Simulation summary

* Hf5Nb (Cm): DFT-PBE calculated density 12.48 g/cm³, ⟨d_NN⟩ 3.071 angstrom, unit cell dimension a 11.54 angstrom, b-axis length 3.156 angstrom, unit-cell parameter c 7.431 angstrom, β (conventional cell) 104.3 °
* GeBrI, two-dimensional (2D) nanosheet, bilayer, parallel stacking, I over Ge: rev-vdW-DF2 (remark: doubtful) EA 4.7 eV
* tetragonal Al2SbAs (P-4m2), 3/3 superlattice: DFT (LDA) mean atomic volume 25 Å^3/atom
* LiAgF2 (P63/mmc): DFT-PBE (remark: doubtful: it includes the strain energy of another functional's geometry) ΔE_f -1.9 eV per atom
* gallium(III) arsenide (GaAs): PBEsol0 calculated band gap E_g 1.5 eV [measured: band gap = 1.4 eV (300 K)]
* tetragonal lanthanum palladium antimonide (LaPd2Sb2) (P4/nmm): DFT-PBE D(E) averaged from about 0.4 eV below to about 0.4 eV above E_F 0.422 states/eV per atom
* orthorhombic TiW2 intermetallic (Fmmm): DFT-PBEsol D(E) averaged from about 0.4 eV below to about 0.4 eV above E_F 0.937 states/eV per atom
* YNbO4 (P21): MACE-MPA-0 (machine-learned potential) ΔE_f -3.2 eV per atom